Simulation summary

With transition-state theory on r2SCAN+rVV10, we obtain for one Ne atom in SnO2 in the amorphous state (at one cell's bottleneck, in a ring of 4 Sn and 4 O atoms, centred 1.66 Å from the nearest atom of the undisturbed glass, closest contact Ne to O 2.08 Å) (remark: not checked against measurements; a learned potential made the glass; bonds of the glass change; uncertain by an order of magnitude or more; a real film may be far more permeable) a log_10 of the 25 °C dilute-gas permeability through that cell, expressed in mol s⁻¹ m⁻¹ Pa⁻¹ of -60.5, a log_10 of the 200 °C dilute-gas permeability through that cell, expressed in mol s⁻¹ m⁻¹ Pa⁻¹ of -43.4 and a log_10 of the 400 °C dilute-gas permeability through that cell, expressed in mol s⁻¹ m⁻¹ Pa⁻¹ of -34.7. Calculations on one Xe atom in hydrogenated amorphous silicon carbide (SiC:H) with 42% H (modelled as Si40C44H60) (at one cell's bottleneck, in a ring of 9 Si and 9 C atoms, centred 1.31 Å from the nearest atom of the undisturbed glass, closest contact Xe to H 2.27 Å) with transition-state theory on r2SCAN+rVV10 (remark: not checked against measurements; the glass is a bond-switching model; uncertain by an order of magnitude or more; a real film may be far more permeable) yield a log_10 of the 25 °C dilute-gas permeability through that cell, expressed in mol s⁻¹ m⁻¹ Pa⁻¹ of -77.0, a log_10 of the 200 °C dilute-gas permeability through that cell, expressed in mol s⁻¹ m⁻¹ Pa⁻¹ of -53.9 and a log_10 of the 400 °C dilute-gas permeability through that cell, expressed in mol s⁻¹ m⁻¹ Pa⁻¹ of -42.2. With transition-state theory on PBE0-D3(BJ) on r2SCAN+rVV10 geometries, we obtain for one Cl2 molecule in GeS2 in the amorphous state (remark: not checked against measurements; a learned potential made the glass; may hold only below about 10^3 Pa; for the intact gas, which may also react with the glass; uncertain by an order of magnitude or more; a real film may be far more permeable; in some cells the gas reacts beyond the saddle, or the barrier is only a lower bound for its path, or one of the path's saddles is unconfirmed, so the barrier may be too low) a log10 of the permeation coefficient in mol/(m·s·Pa) (low-pressure limit, 25 °C, median of 5 cells) of -25.4. Calculations on one Kr atom in ZrSiO4 in the amorphous state with transition-state theory on r2SCAN+rVV10 (remark: not checked against measurements; a learned potential made the glass; uncertain by an order of magnitude or more; a real film may be far more permeable; in some cells what the saddle joins is unconfirmed) yield a log10 of the permeation coefficient in mol/(m·s·Pa) (low-pressure limit, 25 °C, median of 5 cells) of -69.1, a log10 of the permeation coefficient in mol/(m·s·Pa) (low-pressure limit, 200 °C, median of 5 cells) of -48.9, a log10 of the permeation coefficient in mol/(m·s·Pa) (low-pressure limit, 400 °C, median of 5 cells) of -38.7 and a log10 of the permeation coefficient in mol/(m·s·Pa) (low-pressure limit, 900 °C, median of 5 cells) of -28.3.